Simulation summary

## Sr₃GaN₃ [P6₃/m, #176]
a learned potential, on slabs that it relaxed and DFT didn't results
mean surface energy of the equilibrium shape, from slabs that a learned potential relaxed and DFT didn't: 0.91 J/m²
share of the equilibrium shape on its main form of face, from slabs that a learned potential relaxed and DFT didn't: 29 %
flatness of the equilibrium shape, from slabs that a learned potential relaxed and DFT didn't: 1.39
elongation of the equilibrium shape, from slabs that a learned potential relaxed and DFT didn't: 1
sphericity of the equilibrium shape, from slabs that a learned potential relaxed and DFT didn't: 0.93

## zirconium silicate (ZrSiO₄) [Ia3̄d, #230]
a learned potential, on slabs that it relaxed and DFT didn't results
mean surface energy of the equilibrium shape, from slabs that a learned potential relaxed and DFT didn't: 1.32 J/m²
share of the equilibrium shape on its main form of face, from slabs that a learned potential relaxed and DFT didn't: 89 %
flatness of the equilibrium shape, from slabs that a learned potential relaxed and DFT didn't: 1
elongation of the equilibrium shape, from slabs that a learned potential relaxed and DFT didn't: 1
sphericity of the equilibrium shape, from slabs that a learned potential relaxed and DFT didn't: 0.93

## Mg₂₀Sb₁₃ [P1̄, #2]
a learned potential, on slabs that it relaxed and DFT didn't results
mean surface energy of the equilibrium shape, from slabs that a learned potential relaxed and DFT didn't: 0.41 J/m²
share of the equilibrium shape on its main form of face, from slabs that a learned potential relaxed and DFT didn't: 35 %
flatness of the equilibrium shape, from slabs that a learned potential relaxed and DFT didn't: 1.45
elongation of the equilibrium shape, from slabs that a learned potential relaxed and DFT didn't: 1.07
sphericity of the equilibrium shape, from slabs that a learned potential relaxed and DFT didn't: 0.87

## PbS [R-3m]
a learned potential, on slabs that it relaxed and DFT didn't results
mean surface energy of the equilibrium shape, from slabs that a learned potential relaxed and DFT didn't: 0.42 J/m²
share of the equilibrium shape on its main form of face, from slabs that a learned potential relaxed and DFT didn't: 27 %
flatness of the equilibrium shape, from slabs that a learned potential relaxed and DFT didn't: 1
elongation of the equilibrium shape, from slabs that a learned potential relaxed and DFT didn't: 1.02
sphericity of the equilibrium shape, from slabs that a learned potential relaxed and DFT didn't: 0.96

## neodymium tantalate (NdTaO₄) [Pbca, #61]
a learned potential, on slabs that it relaxed and DFT didn't results
mean surface energy of the equilibrium shape, from slabs that a learned potential relaxed and DFT didn't: 1.00 J/m²
share of the equilibrium shape on its main form of face, from slabs that a learned potential relaxed and DFT didn't: 26 %
flatness of the equilibrium shape, from slabs that a learned potential relaxed and DFT didn't: 1.16
elongation of the equilibrium shape, from slabs that a learned potential relaxed and DFT didn't: 1.06
sphericity of the equilibrium shape, from slabs that a learned potential relaxed and DFT didn't: 0.94

## Gd₄NiGe₃O₁₃ [P6₃, #173]
a learned potential, on slabs that it relaxed and DFT didn't results
mean surface energy of the equilibrium shape, from slabs that a learned potential relaxed and DFT didn't: 1.43 J/m²
share of the equilibrium shape on its main form of face, from slabs that a learned potential relaxed and DFT didn't: 39 %
flatness of the equilibrium shape, from slabs that a learned potential relaxed and DFT didn't: 1.21
elongation of the equilibrium shape, from slabs that a learned potential relaxed and DFT didn't: 1
sphericity of the equilibrium shape, from slabs that a learned potential relaxed and DFT didn't: 0.94

## LaNiNH₂ [P4/mmm, #123], face: (0 0 1)
a learned potential, on slabs that it relaxed and DFT didn't results
mean surface energy of the equilibrium shape, from slabs that a learned potential relaxed and DFT didn't: 1.33 J/m²
share of the equilibrium shape on its main form of face, from slabs that a learned potential relaxed and DFT didn't: 47 %
flatness of the equilibrium shape, from slabs that a learned potential relaxed and DFT didn't: 1
elongation of the equilibrium shape, from slabs that a learned potential relaxed and DFT didn't: 1.13
sphericity of the equilibrium shape, from slabs that a learned potential relaxed and DFT didn't: 0.92
share of the equilibrium shape on {001}, from slabs that a learned potential relaxed and DFT didn't: 14 %

## Fe₄CoSb₄ [I4/m, #87]
a learned potential, on slabs that it relaxed and DFT didn't results
mean surface energy of the equilibrium shape, from slabs that a learned potential relaxed and DFT didn't: 0.82 J/m²
share of the equilibrium shape on its main form of face, from slabs that a learned potential relaxed and DFT didn't: 60 %
flatness of the equilibrium shape, from slabs that a learned potential relaxed and DFT didn't: 1
elongation of the equilibrium shape, from slabs that a learned potential relaxed and DFT didn't: 1.93
sphericity of the equilibrium shape, from slabs that a learned potential relaxed and DFT didn't: 0.87

## Pr₂AlO₃N [I4mm, #107]
a learned potential, on slabs that it relaxed and DFT didn't results
mean surface energy of the equilibrium shape, from slabs that a learned potential relaxed and DFT didn't: 1.76 J/m²
share of the equilibrium shape on its main form of face, from slabs that a learned potential relaxed and DFT didn't: 26 %
flatness of the equilibrium shape, from slabs that a learned potential relaxed and DFT didn't: 1
elongation of the equilibrium shape, from slabs that a learned potential relaxed and DFT didn't: 1.11
sphericity of the equilibrium shape, from slabs that a learned potential relaxed and DFT didn't: 0.97

## HfTa₃Ge₂C₃ [P3m1, #156]
a learned potential, on slabs that it relaxed and DFT didn't results
mean surface energy of the equilibrium shape, from slabs that a learned potential relaxed and DFT didn't: 1.66 J/m²
share of the equilibrium shape on its main form of face, from slabs that a learned potential relaxed and DFT didn't: 40 %
flatness of the equilibrium shape, from slabs that a learned potential relaxed and DFT didn't: 1.82
elongation of the equilibrium shape, from slabs that a learned potential relaxed and DFT didn't: 1
sphericity of the equilibrium shape, from slabs that a learned potential relaxed and DFT didn't: 0.81

## erbium monosilicide (ErSi) [Cmcm, #63]
a learned potential, on slabs that it relaxed and DFT didn't results
mean surface energy of the equilibrium shape, from slabs that a learned potential relaxed and DFT didn't: 1.43 J/m²
share of the equilibrium shape on its main form of face, from slabs that a learned potential relaxed and DFT didn't: 54 %
flatness of the equilibrium shape, from slabs that a learned potential relaxed and DFT didn't: 1.05
elongation of the equilibrium shape, from slabs that a learned potential relaxed and DFT didn't: 1.11
sphericity of the equilibrium shape, from slabs that a learned potential relaxed and DFT didn't: 0.92

## Fe₁₀Ga₄Te₃ [P6₃/m, #176]
a learned potential, on slabs that it relaxed and DFT didn't results
mean surface energy of the equilibrium shape, from slabs that a learned potential relaxed and DFT didn't: 1.18 J/m²
share of the equilibrium shape on its main form of face, from slabs that a learned potential relaxed and DFT didn't: 53 %
flatness of the equilibrium shape, from slabs that a learned potential relaxed and DFT didn't: 1
elongation of the equilibrium shape, from slabs that a learned potential relaxed and DFT didn't: 1.25
sphericity of the equilibrium shape, from slabs that a learned potential relaxed and DFT didn't: 0.94

## KMg₄Te₄I [P2₁3, #198]
a learned potential, on slabs that it relaxed and DFT didn't results
mean surface energy of the equilibrium shape, from slabs that a learned potential relaxed and DFT didn't: 0.38 J/m²
share of the equilibrium shape on its main form of face, from slabs that a learned potential relaxed and DFT didn't: 63 %
flatness of the equilibrium shape, from slabs that a learned potential relaxed and DFT didn't: 1
elongation of the equilibrium shape, from slabs that a learned potential relaxed and DFT didn't: 1
sphericity of the equilibrium shape, from slabs that a learned potential relaxed and DFT didn't: 0.94

## Fe4Ga4B [P4/mcc]
a learned potential, on slabs that it relaxed and DFT didn't results
mean surface energy of the equilibrium shape, from slabs that a learned potential relaxed and DFT didn't: 1.40 J/m²
share of the equilibrium shape on its main form of face, from slabs that a learned potential relaxed and DFT didn't: 36 %
flatness of the equilibrium shape, from slabs that a learned potential relaxed and DFT didn't: 1
elongation of the equilibrium shape, from slabs that a learned potential relaxed and DFT didn't: 1.14
sphericity of the equilibrium shape, from slabs that a learned potential relaxed and DFT didn't: 0.95

## LaNiO3 [Pbcm]
a learned potential, on slabs that it relaxed and DFT didn't results
mean surface energy of the equilibrium shape, from slabs that a learned potential relaxed and DFT didn't: 0.98 J/m²
share of the equilibrium shape on its main form of face, from slabs that a learned potential relaxed and DFT didn't: 65 %
flatness of the equilibrium shape, from slabs that a learned potential relaxed and DFT didn't: 1.25
elongation of the equilibrium shape, from slabs that a learned potential relaxed and DFT didn't: 1.16
sphericity of the equilibrium shape, from slabs that a learned potential relaxed and DFT didn't: 0.90

## TiCd₂ [P3̄m1, #164], face: (0 0 1)
a learned potential, on slabs that it relaxed and DFT didn't results
mean surface energy of the equilibrium shape, from slabs that a learned potential relaxed and DFT didn't: 1.03 J/m²
share of the equilibrium shape on its main form of face, from slabs that a learned potential relaxed and DFT didn't: 52 %
flatness of the equilibrium shape, from slabs that a learned potential relaxed and DFT didn't: 1
elongation of the equilibrium shape, from slabs that a learned potential relaxed and DFT didn't: 1.03
sphericity of the equilibrium shape, from slabs that a learned potential relaxed and DFT didn't: 0.92
share of the equilibrium shape on {001}, from slabs that a learned potential relaxed and DFT didn't: 17 %

## Nb7VO20 [Immm]
a learned potential, on slabs that it relaxed and DFT didn't results
mean surface energy of the equilibrium shape, from slabs that a learned potential relaxed and DFT didn't: 0.86 J/m²
share of the equilibrium shape on its main form of face, from slabs that a learned potential relaxed and DFT didn't: 70 %
flatness of the equilibrium shape, from slabs that a learned potential relaxed and DFT didn't: 1.03
elongation of the equilibrium shape, from slabs that a learned potential relaxed and DFT didn't: 1.56
sphericity of the equilibrium shape, from slabs that a learned potential relaxed and DFT didn't: 0.84

## SnV₁₆S₂₄ [P1̄, #2]
a learned potential, on slabs that it relaxed and DFT didn't results
mean surface energy of the equilibrium shape, from slabs that a learned potential relaxed and DFT didn't: 0.56 J/m²
share of the equilibrium shape on its main form of face, from slabs that a learned potential relaxed and DFT didn't: 51 %
flatness of the equilibrium shape, from slabs that a learned potential relaxed and DFT didn't: 2.08
elongation of the equilibrium shape, from slabs that a learned potential relaxed and DFT didn't: 1.52
sphericity of the equilibrium shape, from slabs that a learned potential relaxed and DFT didn't: 0.75

## Tl3YF6 [P21/c]
a learned potential, on slabs that it relaxed and DFT didn't results
mean surface energy of the equilibrium shape, from slabs that a learned potential relaxed and DFT didn't: 0.22 J/m²
share of the equilibrium shape on its main form of face, from slabs that a learned potential relaxed and DFT didn't: 26 %
flatness of the equilibrium shape, from slabs that a learned potential relaxed and DFT didn't: 1.02
elongation of the equilibrium shape, from slabs that a learned potential relaxed and DFT didn't: 1.04
sphericity of the equilibrium shape, from slabs that a learned potential relaxed and DFT didn't: 0.94

## Mn4AlBi4 [I4/m]
a learned potential, on slabs that it relaxed and DFT didn't results
mean surface energy of the equilibrium shape, from slabs that a learned potential relaxed and DFT didn't: 0.52 J/m²
share of the equilibrium shape on its main form of face, from slabs that a learned potential relaxed and DFT didn't: 60 %
flatness of the equilibrium shape, from slabs that a learned potential relaxed and DFT didn't: 1
elongation of the equilibrium shape, from slabs that a learned potential relaxed and DFT didn't: 1.97
sphericity of the equilibrium shape, from slabs that a learned potential relaxed and DFT didn't: 0.87

## beta-yttrium fluorosulfide
a learned potential, on slabs that it relaxed and DFT didn't results
mean surface energy of the equilibrium shape, from slabs that a learned potential relaxed and DFT didn't: 0.91 J/m²
share of the equilibrium shape on its main form of face, from slabs that a learned potential relaxed and DFT didn't: 56 %
flatness of the equilibrium shape, from slabs that a learned potential relaxed and DFT didn't: 1
elongation of the equilibrium shape, from slabs that a learned potential relaxed and DFT didn't: 1.29
sphericity of the equilibrium shape, from slabs that a learned potential relaxed and DFT didn't: 0.93

## W₇Fe₁₂Ga₆ [R3̄m, #166]
a learned potential, on slabs that it relaxed and DFT didn't results
mean surface energy of the equilibrium shape, from slabs that a learned potential relaxed and DFT didn't: 2.18 J/m²
share of the equilibrium shape on its main form of face, from slabs that a learned potential relaxed and DFT didn't: 56 %
flatness of the equilibrium shape, from slabs that a learned potential relaxed and DFT didn't: 1
elongation of the equilibrium shape, from slabs that a learned potential relaxed and DFT didn't: 1.25
sphericity of the equilibrium shape, from slabs that a learned potential relaxed and DFT didn't: 0.93

## La₆Co₁₁Ga₃ [I4̄2m, #121]
a learned potential, on slabs that it relaxed and DFT didn't results
mean surface energy of the equilibrium shape, from slabs that a learned potential relaxed and DFT didn't: 1.38 J/m²
share of the equilibrium shape on its main form of face, from slabs that a learned potential relaxed and DFT didn't: 29 %
flatness of the equilibrium shape, from slabs that a learned potential relaxed and DFT didn't: 1.38
elongation of the equilibrium shape, from slabs that a learned potential relaxed and DFT didn't: 1
sphericity of the equilibrium shape, from slabs that a learned potential relaxed and DFT didn't: 0.94

## Li3WCu3P4 [P-43m]
a learned potential, on slabs that it relaxed and DFT didn't results
mean surface energy of the equilibrium shape, from slabs that a learned potential relaxed and DFT didn't: 0.90 J/m²
share of the equilibrium shape on its main form of face, from slabs that a learned potential relaxed and DFT didn't: 72 %
flatness of the equilibrium shape, from slabs that a learned potential relaxed and DFT didn't: 1
elongation of the equilibrium shape, from slabs that a learned potential relaxed and DFT didn't: 1
sphericity of the equilibrium shape, from slabs that a learned potential relaxed and DFT didn't: 0.90

## ZrSnSe₄ [Cmc2₁, #36]
a learned potential, on slabs that it relaxed and DFT didn't results
mean surface energy of the equilibrium shape, from slabs that a learned potential relaxed and DFT didn't: 0.33 J/m²
share of the equilibrium shape on its main form of face, from slabs that a learned potential relaxed and DFT didn't: 43 %
flatness of the equilibrium shape, from slabs that a learned potential relaxed and DFT didn't: 2.36
elongation of the equilibrium shape, from slabs that a learned potential relaxed and DFT didn't: 1.96
sphericity of the equilibrium shape, from slabs that a learned potential relaxed and DFT didn't: 0.74

## NaZn₃GaS₅ [P2₁2₁2₁, #19]
a learned potential, on slabs that it relaxed and DFT didn't results
mean surface energy of the equilibrium shape, from slabs that a learned potential relaxed and DFT didn't: 0.61 J/m²
share of the equilibrium shape on its main form of face, from slabs that a learned potential relaxed and DFT didn't: 23 %
flatness of the equilibrium shape, from slabs that a learned potential relaxed and DFT didn't: 1.13
elongation of the equilibrium shape, from slabs that a learned potential relaxed and DFT didn't: 1
sphericity of the equilibrium shape, from slabs that a learned potential relaxed and DFT didn't: 0.94

## La₅Ni₃Ga₂Si₃BrF [R3m, #160]
a learned potential, on slabs that it relaxed and DFT didn't results
mean surface energy of the equilibrium shape, from slabs that a learned potential relaxed and DFT didn't: 0.69 J/m²
share of the equilibrium shape on its main form of face, from slabs that a learned potential relaxed and DFT didn't: 63 %
flatness of the equilibrium shape, from slabs that a learned potential relaxed and DFT didn't: 3.33
elongation of the equilibrium shape, from slabs that a learned potential relaxed and DFT didn't: 1
sphericity of the equilibrium shape, from slabs that a learned potential relaxed and DFT didn't: 0.72

## Ag2ZnF4 [Pbam]
a learned potential, on slabs that it relaxed and DFT didn't results
mean surface energy of the equilibrium shape, from slabs that a learned potential relaxed and DFT didn't: 0.47 J/m²
share of the equilibrium shape on its main form of face, from slabs that a learned potential relaxed and DFT didn't: 35 %
flatness of the equilibrium shape, from slabs that a learned potential relaxed and DFT didn't: 1.2
elongation of the equilibrium shape, from slabs that a learned potential relaxed and DFT didn't: 1.14
sphericity of the equilibrium shape, from slabs that a learned potential relaxed and DFT didn't: 0.92

## RbLa₂Ti₂TaO₁₀ [P2₁/c, #14]
a learned potential, on slabs that it relaxed and DFT didn't results
mean surface energy of the equilibrium shape, from slabs that a learned potential relaxed and DFT didn't: 0.69 J/m²
share of the equilibrium shape on its main form of face, from slabs that a learned potential relaxed and DFT didn't: 57 %
flatness of the equilibrium shape, from slabs that a learned potential relaxed and DFT didn't: 3.39
elongation of the equilibrium shape, from slabs that a learned potential relaxed and DFT didn't: 1
sphericity of the equilibrium shape, from slabs that a learned potential relaxed and DFT didn't: 0.73

## silica (SiO₂) [I4/mmm, #139]
a learned potential, on slabs that it relaxed and DFT didn't results
mean surface energy of the equilibrium shape, from slabs that a learned potential relaxed and DFT didn't: 0.57 J/m²
share of the equilibrium shape on its main form of face, from slabs that a learned potential relaxed and DFT didn't: 66 %
flatness of the equilibrium shape, from slabs that a learned potential relaxed and DFT didn't: 1.04
elongation of the equilibrium shape, from slabs that a learned potential relaxed and DFT didn't: 1
sphericity of the equilibrium shape, from slabs that a learned potential relaxed and DFT didn't: 0.81

## Y3O [R-3c]
a learned potential, on slabs that it relaxed and DFT didn't results
mean surface energy of the equilibrium shape, from slabs that a learned potential relaxed and DFT didn't: 1.12 J/m²
share of the equilibrium shape on its main form of face, from slabs that a learned potential relaxed and DFT didn't: 46 %
flatness of the equilibrium shape, from slabs that a learned potential relaxed and DFT didn't: 1
elongation of the equilibrium shape, from slabs that a learned potential relaxed and DFT didn't: 1.12
sphericity of the equilibrium shape, from slabs that a learned potential relaxed and DFT didn't: 0.96

## AlTiO₃F [P4₂/m, #84]
a learned potential, on slabs that it relaxed and DFT didn't results
mean surface energy of the equilibrium shape, from slabs that a learned potential relaxed and DFT didn't: 0.59 J/m²
share of the equilibrium shape on its main form of face, from slabs that a learned potential relaxed and DFT didn't: 84 %
flatness of the equilibrium shape, from slabs that a learned potential relaxed and DFT didn't: 1
elongation of the equilibrium shape, from slabs that a learned potential relaxed and DFT didn't: 3.62
sphericity of the equilibrium shape, from slabs that a learned potential relaxed and DFT didn't: 0.72